Computed values

When rhombohedral K<sub>2</sub>NaNi<sub>3</sub>H<sub>9</sub> (R-3m) is calculated with r²SCAN, the max. atomic moment is 0.91 μB, the magnetization is 0.00 T and the E(lowest non-FM order) − E(FM) is -123 meV per magnetic atom. We ran r²SCAN on MnPtO4 (I41md) and found that its max. atomic moment is 2.40 μB, its magnetization is 0.00 T and its E(lowest non-FM order) − E(FM) is -30 meV per magnetic atom. When monoclinic Fe<sub>2</sub>IrH<sub>6</sub> (P2<sub>1</sub>/c) is calculated with r²SCAN, the max. atomic moment is 2.66 μB, the magnetization is 0.00 T, the unsigned degree of spin polarisation at E<sub>F</sub> is 0.00 % and the E(lowest non-FM order) − E(FM) is -119 meV per magnetic atom. We ran r²SCAN on rhombohedral Fe<sub>3</sub>NiPbSb<sub>12</sub> (R-3) and found that its max. atomic moment is 1.65 μB, its magnetization is 0.00 T, its unsigned degree of spin polarisation at E<sub>F</sub> is 0.00 % and its E(lowest non-FM order) − E(FM) is -46 meV per magnetic atom. When tetragonal Ni<sub>4</sub>VO<sub>5</sub> (I4/m) is calculated with r²SCAN+U, the max. atomic moment is 2.22 μB, the magnetization is 0.00 T and the E(lowest non-FM order) − E(FM) is -62 meV per magnetic atom. When rhombohedral NiGe(BO<sub>3</sub>)<sub>2</sub> (R-3) is calculated with r²SCAN+U (remark: the magnetic order is undecided), the max. atomic moment is 1.74 μB, the magnetization is 0.27 T and the E(lowest non-FM order) − E(FM) is 0.0 meV per magnetic atom. We ran r²SCAN+U on rhombohedral FeRh<sub>15</sub>O<sub>24</sub> (R3) and found that its max. atomic moment is 3.89 μB, its magnetization is 0.00 T and its E(lowest non-FM order) − E(FM) is -5 meV per magnetic atom. We ran r²SCAN on rhombohedral VW<sub>6</sub>O<sub>12</sub> (R-3) and found that its max. atomic moment is 1.85 μB, its magnetization is 0.00 T and its E(lowest non-FM order) − E(FM) is -3 meV per magnetic atom. We ran r²SCAN on tetragonal Co<sub>8</sub>Ni (I4/mmm) and found that its max. atomic moment is 1.97 μB, its magnetization is 1.87 T, its unsigned degree of spin polarisation at E<sub>F</sub> is 63 % and its E(lowest non-FM order) − E(FM) is 201 meV per magnetic atom. When Ti4VCN4 (R3m) is calculated with r²SCAN, the max. atomic moment is 0.70 μB, the magnetization is 0.00 T, the unsigned degree of spin polarisation at E<sub>F</sub> is 0.00 % and the E(lowest non-FM order) − E(FM) is -36.6 meV per magnetic atom. We ran r²SCAN+rVV10 on trigonal CsFe<sub>3</sub>Te<sub>3</sub> (P-3) and found that its max. atomic moment is 3.06 μB, its magnetization is 0.00 T and its E(lowest non-FM order) − E(FM) is -39 meV per magnetic atom. We ran r²SCAN+U on tetragonal magnesium manganite and found that its max. atomic moment is 3.33 μB, its magnetization is 0.00 T and its E(lowest non-FM order) − E(FM) is -46 meV per magnetic atom. In the lab, MgMn2O4 (phase not stated) shows a saturation moment per atom of 0.029 μB (4.2 K, approximate). When monoclinic CsNaFe<sub>2</sub>Si<sub>2</sub>O<sub>8</sub> (P2<sub>1</sub>) is calculated with r²SCAN+U+rVV10, the max. atomic moment is 3.82 μB, the magnetization is 0.00 T and the E(lowest non-FM order) − E(FM) is -23 meV per magnetic atom. We ran r²SCAN+rVV10 on tetragonal TiCdAl<sub>38</sub>Sb<sub>40</sub> (P-42m) (remark: the magnetic order is undecided) and found that its max. atomic moment is 0.85 μB, its magnetization is 0.00 T, its unsigned degree of spin polarisation at E<sub>F</sub> is 16 % and its E(lowest non-FM order) − E(FM) is 0.0 meV per magnetic atom. We ran r²SCAN+rVV10 on orthorhombic Zr<sub>2</sub>TiS<sub>3</sub>Cl<sub>3</sub> (Pmmn) and found that its max. atomic moment is 0.98 μB, its magnetization is 0.00 T, its unsigned degree of spin polarisation at E<sub>F</sub> is 0.00 % and its E(lowest non-FM order) − E(FM) is -38 meV per magnetic atom. We ran r²SCAN+U on monoclinic La<sub>2</sub>Gd<sub>2</sub>Cu<sub>2</sub>MnO<sub>10</sub> (P2<sub>1</sub>/c) (remark: the magnetic order is undecided) and found that its max. atomic moment is 6.83 μB, its magnetization is 0.00 T and its E(lowest non-FM order) − E(FM) is -49.7 meV per magnetic atom. We ran r²SCAN on tetragonal CaGd<sub>2</sub>ThAs<sub>4</sub> (I4/mmm) and found that its max. atomic moment is 7.04 μB, its magnetization is 0.00 T, its unsigned degree of spin polarisation at E<sub>F</sub> is 0.00 % and its E(lowest non-FM order) − E(FM) is -8 meV per magnetic atom. We ran r²SCAN on orthorhombic Fe<sub>3</sub>Co<sub>2</sub>NiSi<sub>2</sub> (Amm2) and found that its max. atomic moment is 2.64 μB, its magnetization is 1.42 T, its unsigned degree of spin polarisation at E<sub>F</sub> is 21 % and its E(lowest non-FM order) − E(FM) is 23 meV per magnetic atom. When tetragonal MoO<sub>2</sub>F (P4/mmm) is calculated with r²SCAN+U, the max. atomic moment is 0.68 μB, the magnetization is 0.00 T, the unsigned degree of spin polarisation at E<sub>F</sub> is 0.00 % and the E(lowest non-FM order) − E(FM) is -22 meV per magnetic atom. When orthorhombic Fe<sub>2</sub>Ir<sub>3</sub>Sn (Cmmm) is calculated with r²SCAN, the max. atomic moment is 3.30 μB, the magnetization is 0.00 T, the unsigned degree of spin polarisation at E<sub>F</sub> is 0.00 % and the E(lowest non-FM order) − E(FM) is -138 meV per magnetic atom. When trigonal Ca<sub>9</sub>Pd (P-3m1) is calculated with r²SCAN, the max. atomic moment is 0.03 μB, the magnetization is 0.02 T and the unsigned degree of spin polarisation at E<sub>F</sub> is 14 %. We ran r²SCAN on trigonal MnOs<sub>3</sub>Al<sub>2</sub> (P-3m1) and found that its max. atomic moment is 2.80 μB, its magnetization is 0.00 T, its unsigned degree of spin polarisation at E<sub>F</sub> is 0.00 % and its E(lowest non-FM order) − E(FM) is -57 meV per magnetic atom. When rhombohedral MgNi<sub>9</sub>Ge<sub>2</sub>AsO<sub>16</sub> (R-3m) is calculated with r²SCAN+U (remark: the magnetic order is undecided), the max. atomic moment is 1.64 μB, the magnetization is 0.24 T, the unsigned degree of spin polarisation at E<sub>F</sub> is 3 % and the E(lowest non-FM order) − E(FM) is -28 meV per magnetic atom. When cubic YMg<sub>4</sub>Zr<sub>3</sub> (Im-3m) is calculated with r²SCAN (remark: the magnetic order is undecided), the max. atomic moment is 0.29 μB, the magnetization is 0.00 T, the unsigned degree of spin polarisation at E<sub>F</sub> is 6 % and the E(lowest non-FM order) − E(FM) is 13 meV per magnetic atom. We ran r²SCAN+U on alpha1-Cr2P2O7 (C2/c) and found that its max. atomic moment is 3.15 μB, its magnetization is 0.00 T and its E(lowest non-FM order) − E(FM) is -7 meV per magnetic atom. We ran r²SCAN+U on monoclinic BaMnAlF<sub>7</sub> (C2/c) and found that its max. atomic moment is 4.23 μB, its magnetization is 0.00 T and its E(lowest non-FM order) − E(FM) is -6 meV per magnetic atom. When cubic CoBe<sub>7</sub> (Fm-3m) is calculated with r²SCAN, the max. atomic moment is 0.96 μB, the magnetization is 0.00 T, the unsigned degree of spin polarisation at E<sub>F</sub> is 0.00 % and the E(lowest non-FM order) − E(FM) is -11 meV per magnetic atom. We ran r²SCAN+U on rhombohedral RbNaMo<sub>2</sub>O<sub>4</sub> (R-3m) and found that its max. atomic moment is 1.78 μB, its magnetization is 0.00 T and its E(lowest non-FM order) − E(FM) is -68 meV per magnetic atom. We ran r²SCAN on hexagonal Sc<sub>2</sub>Ti<sub>3</sub>Sn<sub>3</sub> (P6<sub>3</sub>/mcm) and found that its max. atomic moment is 0.54 μB, its magnetization is 0.00 T, its unsigned degree of spin polarisation at E<sub>F</sub> is 0.00 % and its E(lowest non-FM order) − E(FM) is -9 meV per magnetic atom. We ran r²SCAN+rVV10 on tetragonal ZrTi<sub>2</sub>Nb<sub>4</sub>In (P4mm) and found that its max. atomic moment is 0.68 μB, its magnetization is 0.00 T, its unsigned degree of spin polarisation at E<sub>F</sub> is 0.00 % and its E(lowest non-FM order) − E(FM) is -13 meV per magnetic atom. We ran r²SCAN on trigonal MnCo<sub>2</sub>Al<sub>3</sub> (P-3m1) and found that its max. atomic moment is 3.27 μB, its magnetization is 0.73 T, its unsigned degree of spin polarisation at E<sub>F</sub> is 25 % and its E(lowest non-FM order) − E(FM) is 8.6 meV per magnetic atom. When tetragonal Ti<sub>2</sub>Ge (I4/mmm) is calculated with r²SCAN, the max. atomic moment is 0.59 μB, the magnetization is 0.00 T, the unsigned degree of spin polarisation at E<sub>F</sub> is 0.00 % and the E(lowest non-FM order) − E(FM) is -10.2 meV per magnetic atom.